With hybrid DFT (HSE06), we obtain for substitutional H on the P site in zinc-blende aluminum phosphide [No. 216] (charge state +2, H relaxed off-center) a smallest eigenvalue of the on-site force-constant matrix of H of 1.8 eV/Å², a middle eigenvalue of the on-site force-constant matrix of H of 2.1 eV/Å² and a largest eigenvalue of the on-site force-constant matrix of H of 2.6 eV/Å².
With DFT (r2SCAN), we obtain for wurtzite Al<sub>0.75</sub>Sc<sub>0.25</sub>N doped with 4.17% La on the cation sites (zero external stress, random alloy modelled by one Al<sub>34</sub>Sc<sub>12</sub>La<sub>2</sub>N<sub>48</sub> SQS) a longitudinal wave velocity along the c axis at constant electric displacement of 8.96 km/s.
With DFT (PBEsol), we obtain for substitutional P on the Ga site in corundum-type gallium oxide (charge-neutral) a smallest eigenvalue of the on-site force-constant matrix of P of 20.5 eV/Å², a middle eigenvalue of the on-site force-constant matrix of P of 21.5 eV/Å² and a largest eigenvalue of the on-site force-constant matrix of P of 21.5 eV/Å².
Calculations on Y3Os [Pnma] (r2SCAN structure, axes c < a < b) with HSE06 + Boltzmann transport with a constant mean free path (remark: not checked against measurements) yield a transverse ordinary magnetoresistance Δρ/ρ<sub>0</sub> (three-axis mean, B × mean free path = 100 T·nm) of 4.0 %, a transverse ordinary magnetoresistance Δρ/ρ<sub>0</sub> (three-axis mean, B × mean free path = 1000 T·nm) of 88 %, a relative resistivity change from orbital motion in a longitudinal magnetic field, averaged over three axes at Bℓ = 100 T nm of 2.6 % and a relative resistivity change from orbital motion in a longitudinal magnetic field, averaged over three axes at Bℓ = 1000 T nm of 45 %.
With DFT (PBEsol), we obtain for the Σ3 (112)[1-10] symmetric tilt grain boundary in L12 Al3Sc (remark: not checked against measurements) an E<sub>GB</sub> of 0.891 J/m2.
Calculations on the reaction nPrCOOH → C4H7O2* + H* (by O-H scission; nPrCOOH = butanoic acid) on a-Al<sub>2</sub>O<sub>3</sub> with an OH site density of 7.2 sites/nm² (surface cell area 1.11 nm², p = 10 Pa) with transition-state theory on ωB97M-V//r²SCAN+rVV10 (remark: r2SCAN+rVV10 missed its lab check on sticking probabilities; one patch of a glass that a learned potential made; the product can fall back, so it assumes a further step that takes 1 s; the slab has a lower form; with estimated vibrations) yield a log10 of the net rate per site in s⁻¹ at 150 °C, ignoring competing reactions of 0.3, a log10 of the net rate per site in s⁻¹ at 250 °C, ignoring competing reactions of -0.5, a log10 of the net rate per site in s⁻¹ at 350 °C, ignoring competing reactions of -2.7 and a log10 of the net rate per site in s⁻¹ at 450 °C, ignoring competing reactions of -4.4.
Calculations on the dissociative (e,2e) ionization of gas-phase GeH(OH)<sub>3</sub> to OH⁺ and neutral GeH(OH)<sub>2</sub> with ωB97M-V//ωB97X-D3(BJ) (remark: not checked against measurements) yield a thermochemical threshold E<sub>th</sub>(0 K) of 17.44 eV.
With rev-vdW-DF2, we obtain for the surface reaction SiCl<sub>2</sub>N(C(CH<sub>3</sub>)(NCH(CH<sub>3</sub>)<sub>2</sub>))(CH(CH<sub>3</sub>)<sub>2</sub>)(ads) → iPr-amd(ads) + SiCl<sub>2</sub>(ads) on the Co/Si termination of CoSi<sub>2</sub>(110) (iPr-amd: N,N'-diisopropylacetamidinate) a stretched N-Si bond length in the TS geometry (bond breaking) of 2.44 Å, a transition-state imaginary-mode wavenumber with immobile slab atoms, sign dropped of 135 cm^-1, a total net Bader charge of the adsorbed species in the TS geometry of -0.41 e and a zero-point energy correction to the forward activation energy of -0.04 eV.